First-principles data

GGA-PBEsol gives La₁₂PdAuIn₄ (P6̄2m) a ΔEf of -0.43 eV atom⁻¹. WC predicts that Ga₃Al₂BAs₆ (C2) (remark: doubtful: it includes the strain energy of another functional's geometry) has a ΔEf of -0.24 eV atom⁻¹. r2SCAN+rVV10 gives cubic In₂O₃ (remark: doubtful: it includes the strain energy of another functional's geometry) a ΔEf of -1.92 eV atom⁻¹. Experiment gives it a formation enthalpy of -221.3 kcal/mol (298 K). HSE gives CuNb₂O₆ (P1̄) (remark: not the ground state) a ΔEf of -2.29 eV atom⁻¹. rVV10 gives Pt3SSe2Te3 (Cm) a ΔEf of -0.35 eV atom⁻¹. DFT-LDA predicts that W3MoCr2 (P4/mmm) (remark: doubtful: it includes the strain energy of another functional's geometry) has a ΔEf of 0.07 eV atom⁻¹. GGA-PBEsol predicts that Hf₂Nb₇C₆ (P1) has a ΔEf of -0.69 eV atom⁻¹. PET-OMat-S (machine-learned potential) predicts that UFe₂Si₂ (I4/mmm) has a ΔEf of -0.54 eV atom⁻¹. DFT-LDA predicts that Pt₃AgCu₄ (Pmm2) (remark: doubtful: it includes the strain energy of another functional's geometry) has a ΔEf of -0.04 eV atom⁻¹. PET-OMAD-S (machine-learned potential) gives Zr5TiZn4 (P4/mmm) (remark: doubtful: it relaxed to a cell whose proportions differ from the given one's by over 8%) a ΔEf of -0.22 eV atom⁻¹. HSE predicts that MgCu2SiS2Se2 (Fmm2) has a ΔEf of -0.77 eV atom⁻¹. GGA-PBEsol gives Sc₂ZrTi₃Nb₂C₈ (C2/m) a ΔEf of -0.76 eV atom⁻¹. PET-OMat-S (machine-learned potential) predicts that Hf3ZnGa3 (C2/m) has a ΔEf of -0.44 eV atom⁻¹. GGA-PBEsol gives CuFeCoSn2 (Pmma) a ΔEf of -0.06 eV atom⁻¹. HSE predicts that BaMg5Pt2 (Immm) (remark: doubtful: it includes the strain energy of another functional's geometry) has a ΔEf of -0.63 eV atom⁻¹. GGA-PBEsol gives U₄SbPN₄ (Cmmm) a ΔEf of -1.18 eV atom⁻¹. DFT-LDA gives Cu₂GeS₂Se (Imm2) (remark: doubtful: it includes the strain energy of another functional's geometry) a ΔEf of -0.33 eV atom⁻¹. r²SCAN gives Ti₈Zn (I4/mmm) a ΔEf of -0.02 eV atom⁻¹. GGA-PBEsol predicts that FeCo₄Ni₂ (R3m) has a ΔEf of 0.03 eV atom⁻¹. r²SCAN predicts that La₂CuSi (R3m) has a ΔEf of -0.41 eV atom⁻¹. GGA-PBEsol predicts that Ra₂ZnBi₂ (Ibam) has a ΔEf of -0.67 eV atom⁻¹. HSE predicts that FeRhPdZn (F4̄3m) (remark: doubtful: it includes the strain energy of another functional's geometry) has a ΔEf of -0.55 eV atom⁻¹. MACE-MPA-0 (machine-learned potential) gives Hf₃Zr₃Zn₂O₂ (Cm) a ΔEf of -1.22 eV atom⁻¹. PET-MAD-S 1.6 (machine-learned potential) predicts that Ag₅Cu (Amm2) has a ΔEf of 0.07 eV atom⁻¹. r²SCAN gives MoIr (P4/mmm) a ΔEf of -0.31 eV atom⁻¹. DFT-LDA gives Hf2InB2 (Cmmm) (remark: doubtful: it includes the strain energy of another functional's geometry) a ΔEf of -0.67 eV atom⁻¹. HSE predicts that NbCo₆Al₅ (Cmmm) (remark: doubtful: it includes the strain energy of another functional's geometry) has a ΔEf of -0.45 eV atom⁻¹. vdW-DF2 predicts that Ag₄CuIn (P3m1) (remark: doubtful: it includes the strain energy of another functional's geometry) has a ΔEf of 0.20 eV atom⁻¹. PET-MAD-S 1.6 (machine-learned potential) predicts that BaAg₃Sn (I4mm) has a ΔEf of -0.29 eV atom⁻¹. GGA-PBEsol predicts that Pd₂CdIn₅ (Amm2) has a ΔEf of -0.30 eV atom⁻¹. r²SCAN predicts that ScHfZn₂ (Fm3̄m) has a ΔEf of -0.29 eV atom⁻¹. WC gives Y₃AgZn₂ (P4/mmm) (remark: doubtful: it includes the strain energy of another functional's geometry) a ΔEf of -0.33 eV atom⁻¹.